Computed values

Formula & Symmetry & System & Functional & Remark & Result & experimental value \\
\hline
tetragonal ZrTiPd2Cu2Al2 & P-4m2, tetragonal & - & SCAN & - & average DOS within approximately ±0.2 eV of the Fermi level 0.429 states/eV per atom & - \\
tetragonal CaRhAl4Si2 & P4/mmm, tetragonal & - & PET-OMat-S (machine-learned potential) & - & V/N 18.2 Å³ per atom & - \\
hexagonal K2SeS & P63mc, hexagonal & under biaxial strain of +4.5% in the (0001) plane & DFT (LDA) & - & theoretical minimum direct band gap 1.225 eV & - \\
monoclinic Ag2HgSiSe3Te & Cm, monoclinic & under biaxial strain of +0.75% in the (001) plane & DFT-r2SCAN & - & energy relative to the unstrained structure 0.399 meV/atom; mean in-plane stress σ∥ (positive = tensile) 0.312 GPa & - \\
trigonal Cu3AlNi2 & P3m1, trigonal & - & r2SCAN+rVV10 & - & heat of formation -0.03 eV per atom & - \\
triclinic Cd4Al3GaAs4O4 & P1, triclinic & constrained to the Mg4Al3GaAs4O4 lattice & DFT-HSE06 & - & theoretical minimum direct band gap 1.399 eV & - \\
rhombohedral Sc5C & R-3m, rhombohedral & - & DFT-r2SCAN & - & V/N 21.6 Å³ per atom & - \\
tetragonal SiGeS4 & I41/a, tetragonal & - & RS-DDH & - & theoretical energy gap 2.62 eV & - \\
rhombohedral WRu3Si4 & R3, rhombohedral & applied [11-20]–[1-100] shear of +2.25% & PET-MAD-S 1.6 (machine-learned potential) & without LO-TO splitting & maximum zone-center phonon frequency (no LO-TO splitting) 420 cm^-1 & - \\
hexagonal CuIn & P63/mmc, hexagonal & uniaxial strain ε = -3% along [1-100] & DFT-r2SCAN & - & unit-cell edge length a 4.107 Å; crystal density 8.006 g cm⁻³; mean nearest-neighbour distance 2.583 Å; maximum first-shell bond length around copper 2.705 Å; average Poisson strain 1.272 % & - \\
NiAs-type AlAs & - & - & DFT-r2SCAN & - & average DOS within approximately ±0.2 eV of the Fermi level 0.165 states/eV per atom; Fermi-surface average of vF 6.934 10⁵ m/s; ΔE relative to the ZB phase 319.3 meV/atom & - \\
Lu3AsS2 & P-3m1 & - & rev-vdW-DF2 & - & heat of formation -1.89 eV per atom & - \\
monoclinic K2AgTlI4 & P2/m, monoclinic & - & PET-OMat-S (machine-learned potential) & - & V/N 43.3 Å³ per atom & - \\
monoclinic Mg3CdS3Se & Cm, monoclinic & - & DFT-PBEsol & - & heat of formation -1.18 eV per atom & - \\
tetragonal Mn4AlC & I422, tetragonal & - & DFT-PBEsol & - & average DOS within approximately ±0.2 eV of the Fermi level 0.966 states/eV per atom; Voigt–Reuss–Hill shear modulus 80.04 GPa; VRH-averaged elastic modulus E 218.5 GPa; elastic stiffness constant C11 357.1 GPa; elastic stiffness constant C12 269.0 GPa; elastic stiffness constant C13 170.8 GPa & - \\
Ga6P3SbAs2 & Cm & - & DFT-PBEsol & without LO-TO splitting & maximum zone-center phonon frequency (no LO-TO splitting) 362 cm^-1 & - \\
orthorhombic SnGe5Si2 & Cmm2, orthorhombic & under biaxial strain of +3% in the (001) plane & DFT-HSE06 & - & V/N 24.4 Å³ per atom & - \\
orthorhombic Ba4Mg2AgAuSn4 & Imm2, orthorhombic & - & DFT-r2SCAN & - & V/N 33.8 Å³ per atom & - \\
tetragonal IrNiGe4 & P4/mmm, tetragonal & - & PBEsol+DMFT & - & theoretical energy gap 0.00 eV & - \\
tetragonal Cs2AuCdI & P4/nmm, tetragonal & - & rMS-RPBEl & - & theoretical energy gap 0.00 eV & - \\
tetragonal Li2Be2PSb & P4mm, tetragonal & constrained to the Li2Be2PAs lattice & DFT-PBEsol & doubtful & mean electronic dielectric constant ε∞ 10.68; static refractive index n(0) averaged over directions 3.267 & - \\
CuAlBr4 & I-4 & - & DFT-PBEsol & - & B0 9 GPa & - \\
orthorhombic NbRu3Al2 & Cmmm, orthorhombic & - & BEEF-vdW & - & average DOS within approximately ±0.2 eV of the Fermi level 0.352 states/eV per atom & - \\
trigonal PtAl & P3m1, trigonal & - & DFT-HSE06 & doubtful: it includes the strain energy of another functional's geometry & heat of formation -0.70 eV per atom & PtAl (P213): formation enthalpy = -47.95 kcal/mol (298 K) \\
trigonal Ga6Sb5N & P31m, trigonal & - & PET-OMAD-S (machine-learned potential) & - & GaN–GaSb mixing energy (P63mc endmembers as reference) 109.2 meV/atom & - \\
RbCd3ZnPAs2 & Pmm2 & - & PET-OMAD-S (machine-learned potential) & - & V/N 24.3 Å³ per atom & - \\
orthorhombic CaAg4P2 & Cmmm, orthorhombic & under biaxial strain of -1.6% in the (001) plane & DFT-PBEsol & - & theoretical energy gap 0.00 eV & - \\
rhombohedral RbAu3Si & R3m, rhombohedral & under biaxial strain of +1% in the (11-20) plane & DFT-PBEsol & - & energy relative to the unstrained structure 1.266 meV/atom; mean in-plane stress σ∥ (positive = tensile) 0.804 GPa & - \\
monoclinic TaAl & P21/m, monoclinic & - & DFT-HSE06 & doubtful: it includes the strain energy of another functional's geometry & heat of formation -0.31 eV per atom & TaAl (phase not stated): formation enthalpy = -19.2 kcal/mol (298 K) \\
Cd3Se2Te & P3m1 & - & SevenNet-0 (machine-learned potential) & without LO-TO splitting & maximum zone-center phonon frequency (no LO-TO splitting) 173 cm^-1 & - \\
monoclinic WNb & P21/m, monoclinic & constrained to the TaNb lattice & DFT-PBEsol & - & intrinsic resistivity at 300 K 7.2 micro-ohm cm & - \\
hexagonal CdYAl & P63/mmc, hexagonal & - & DFT-HSE06 & - & average DOS within approximately ±0.2 eV of the Fermi level 0.452 states/eV per atom; Voigt–Reuss–Hill shear modulus 50.47 GPa; VRH-averaged elastic modulus E 121.2 GPa; elastic stiffness constant C11 150.2 GPa; elastic stiffness constant C12 37.83 GPa; elastic stiffness constant C13 39.42 GPa & - \\